Computed values

HSE06 hybrid DFT predicts that the (001) facet of AgCu2Al intermetallic (Pmmn, orthorhombic) (d_slab = 14.0 Å) has a calculated band gap of 0.00 eV. HSE06 hybrid DFT gives the (100) surface of SrLa5Au6 (Cmmm) (7.9 Å film) a calculated band gap of 0.00 eV. r2SCAN+D3(BJ) predicts that a sheet of Ta2S (P4/nmm) (1 layer) has a calculated band gap of 0.00 eV. r2SCAN+rVV10 predicts that Ti3FeIr2 (P4/mmm) has a calculated band gap of 0.00 eV. optB86b-vdW gives the (001) facet of magnesium boride (MgB4) (Pnma, orthorhombic) (d_slab = 14.8 Å) a calculated band gap of 0.00 eV. r2SCAN+D3(BJ) gives ordered Hf0.25Zr0.25Ti0.5Te2 (C2/m, monoclinic) a calculated band gap of 0.00 eV. r2SCAN meta-GGA gives the (110) facet of PdAgZn2 intermetallic (P4/mmm, tetragonal) (d_slab = 4.0 Å) a calculated band gap of 0.00 eV. HSE06 hybrid DFT gives the (11-20) facet of ScPo (P63/mmc, hexagonal) (d_slab = 4.0 Å) a calculated band gap of 0.00 eV. HSE06 hybrid DFT predicts that MgCd3Cu6Si2 (P3m1) has a calculated band gap of 0.00 eV. HSE12 gives ordered NbMnNiAl0.25Ga0.75 (P-43m, cubic) a calculated band gap of 0.00 eV. HSE12 gives the (101) facet of Pt2Ag3 intermetallic (I4/mmm, tetragonal) (d_slab = 5.5 Å) a calculated band gap of 0.00 eV. HISS gives the (0001) facet of Pt3Pd intermetallic (P63/mmc, hexagonal) (d_slab = 7.0 Å) a calculated band gap of 0.00 eV. HSEsol gives ordered HfAl2.5Ga0.5 (C222, orthorhombic) a calculated band gap of 0.00 eV. DFT (PBEsol) gives the (110) facet of rubidium potassium gold arsenide (RbKAuAs) (Ama2, orthorhombic) (d_slab = 12.1 Å) (remark: doubtful: the gap is so narrow that the bands may be crossed or inverted) a calculated band gap of 0.02 eV. DFT (PBEsol) predicts that the (010) facet of strontium scandium oxide (Sr2Sc2O5) (C2/m, monoclinic) (d_slab = 8.2 Å) has a calculated band gap of 2.93 eV. MS1 gives BaPb4Te5 (Immm) a calculated band gap of 1.22 eV. HSE06 hybrid DFT gives the (110) facet of LaNi2GeSb (P4/nmm, tetragonal) (d_slab = 4.3 Å) a calculated band gap of 0.00 eV. HSE06 hybrid DFT gives the (100) facet of CoPdNi intermetallic (C2/m, monoclinic) (d_slab = 15.9 Å) a calculated band gap of 0.00 eV. r2SCAN+D3(BJ)-ATM predicts that sodium mercury fluoride (NaHgF3) (R3c, rhombohedral) has a calculated band gap of 2.17 eV. HSE06 hybrid DFT gives Mg4Hf2Ti2P3N5 (P1, triclinic) a calculated band gap of 0.73 eV. r2SCAN meta-GGA gives MgRh2Al (P4/mmm) a calculated band gap of 0.00 eV. DFT (PBEsol) gives the (010) facet of La4BBrCl4 (C2/m, monoclinic) (d_slab = 8.2 Å) a calculated band gap of 0.00 eV. HSE06 hybrid DFT predicts that the (001) surface of Zr8Bi (I4/mmm) (6.3 Å film) has a calculated band gap of 0.00 eV. DFT (PBEsol) predicts that a (100)-oriented film of cerium palladium silicide (CePd2Si2) (thickness: approx. 8 Å) has a calculated band gap of 0.00 eV. HSEsol predicts that the (001) facet of beryllium phosphide (BeP2) (P21/c, monoclinic) (d_slab = 6.9 Å) has a calculated band gap of 1.87 eV. HSE06 hybrid DFT predicts that Pd6CuZn2 intermetallic (Fmmm, orthorhombic) has a calculated band gap of 0.00 eV. HSE06 hybrid DFT gives hafnium gallium tin nitride (Hf4GaSnN2) (P-6m2, hexagonal) a calculated band gap of 0.00 eV. HISS+SOC predicts that the (100) facet of yttrium antimonide (Y2Sb) (P4/nmm, tetragonal) (d_slab = 8.8 Å) has a calculated band gap of 0.00 eV. DFT (PBEsol) gives the (11-20) surface of La3BiS2 (P-3m1) (8.6 Å film) a calculated band gap of 0.00 eV. HSEsol predicts that the (11-20) surface of LiTl2GaF6 (P-3m1) (8.8 Å film) has a calculated band gap of 6.06 eV. HSE06 hybrid DFT gives the (11-20) surface of BaCaF2 (R-3m) (10.9 Å film) a calculated band gap of 0.00 eV. DFT (PBEsol) gives the (001) surface of SrTeO4 (C2/c) (6.2 Å film) a calculated band gap of 1.22 eV.